- BiFMgO₂ [No. 99]: r2SCAN+rVV10 avg. on-site spring constant k of Bi 239 N/m, avg. on-site spring constant k of Mg 216 N/m, avg. on-site spring constant k of O 197 N/m, avg. on-site spring constant k of F 77 N/m
- Cu₂O₅Y₂ [No. 62]: r²SCAN avg. on-site spring constant k of Y 216 N/m, avg. on-site spring constant k of Cu 226 N/m, avg. on-site spring constant k of O 181 N/m
- ClO₃SeTm [No. 62]: r²SCAN avg. on-site spring constant k of Tm 226 N/m, avg. on-site spring constant k of Se 549 N/m, avg. on-site spring constant k of Cl 58 N/m, avg. on-site spring constant k of O 246 N/m
- AsMgSbSr₂ [No. 36]: r2SCAN+rVV10 avg. on-site spring constant k of Sr 69 N/m, avg. on-site spring constant k of Mg 75 N/m, avg. on-site spring constant k of Sb 87 N/m, avg. on-site spring constant k of As 88 N/m
- Co(HSeO₃)₂·2H₂O [No. 14]: r2SCAN+U+rVV10 avg. on-site spring constant k of Co 186 N/m, avg. on-site spring constant k of H 245 N/m, avg. on-site spring constant k of Se 551 N/m, avg. on-site spring constant k of O 354 N/m
- BClN₂Sr₂ [No. 62]: r²SCAN avg. on-site spring constant k of Sr 104 N/m, avg. on-site spring constant k of B 570 N/m, avg. on-site spring constant k of N 341 N/m, avg. on-site spring constant k of Cl 49 N/m
- BaCa₃Se₄ [No. 123]: r2SCAN+rVV10 avg. on-site spring constant k of Ba 115 N/m, avg. on-site spring constant k of Ca 61 N/m, avg. on-site spring constant k of Se 75 N/m
- Cd₄CsP₃ [No. 123]: r2SCAN+rVV10 avg. on-site spring constant k of Cs 22 N/m, avg. on-site spring constant k of Cd 73 N/m, avg. on-site spring constant k of P 96 N/m
- CaSc₂O₄ (calcium scandate) [No. 227]: r²SCAN avg. on-site spring constant k of Ca 170 N/m, avg. on-site spring constant k of Sc 248 N/m, avg. on-site spring constant k of O 178 N/m
- MoOF₄ (molybdenum oxide tetrafluoride) [No. 14]: r2SCAN+rVV10 avg. on-site spring constant k of Mo 941 N/m, avg. on-site spring constant k of O 354 N/m, avg. on-site spring constant k of F 177 N/m
- GaInO₅Sr₂ [No. 36]: r²SCAN avg. on-site spring constant k of Sr 137 N/m, avg. on-site spring constant k of In 247 N/m, avg. on-site spring constant k of Ga 330 N/m, avg. on-site spring constant k of O 166 N/m
- CrB-type vanadium monoboride [No. 63]: r²SCAN avg. on-site spring constant k of V 326 N/m, avg. on-site spring constant k of B 266 N/m
- gadolinium zirconate pyrochlore: r²SCAN avg. on-site spring constant k of Gd 161 N/m, avg. on-site spring constant k of Zr 343 N/m, avg. on-site spring constant k of O 183 N/m
- GaAl2N3 [Cm]: r²SCAN avg. on-site spring constant k of Ga 319 N/m, avg. on-site spring constant k of Al 343 N/m, avg. on-site spring constant k of N 334 N/m
- monazite-type lanthanum vanadate: r²SCAN avg. on-site spring constant k of La 155 N/m, avg. on-site spring constant k of V 812 N/m, avg. on-site spring constant k of O 231 N/m
- Cr₂F₆Sr [No. 12]: r2SCAN+U avg. on-site spring constant k of Sr 119 N/m, avg. on-site spring constant k of Cr 243 N/m, avg. on-site spring constant k of F 97 N/m
- RbLi2Ga2(BO3)3 [P2/c]: r²SCAN avg. on-site spring constant k of Rb 32 N/m, avg. on-site spring constant k of Li 93 N/m, avg. on-site spring constant k of Ga 389 N/m, avg. on-site spring constant k of B 627 N/m, avg. on-site spring constant k of O 352 N/m
- O₉Pb₃Ti₂Zr [No. 25]: r²SCAN avg. on-site spring constant k of Pb 96 N/m, avg. on-site spring constant k of Zr 381 N/m, avg. on-site spring constant k of Ti 373 N/m, avg. on-site spring constant k of O 169 N/m
- InSbS3 [Pnma]: r2SCAN+rVV10 avg. on-site spring constant k of In 129 N/m, avg. on-site spring constant k of Sb 116 N/m, avg. on-site spring constant k of S 110 N/m
- NiSO₄ (nickel sulphate) [No. 11]: r2SCAN+U+rVV10 avg. on-site spring constant k of Ni 191 N/m, avg. on-site spring constant k of S 1188 N/m, avg. on-site spring constant k of O 364 N/m
- CoFeMnSi [No. 216]: r²SCAN avg. on-site spring constant k of Mn 233 N/m, avg. on-site spring constant k of Fe 201 N/m, avg. on-site spring constant k of Co 205 N/m, avg. on-site spring constant k of Si 170 N/m
- NaCl-type potassium bromide: r2SCAN+rVV10 avg. on-site spring constant k of K 32 N/m, avg. on-site spring constant k of Br 32 N/m
- B₄WY [No. 55]: r²SCAN avg. on-site spring constant k of Y 204 N/m, avg. on-site spring constant k of W 426 N/m, avg. on-site spring constant k of B 253 N/m
- Ca2Ni3O8 [C2/m]: r2SCAN+U avg. on-site spring constant k of Ca 153 N/m, avg. on-site spring constant k of Ni 556 N/m, avg. on-site spring constant k of O 240 N/m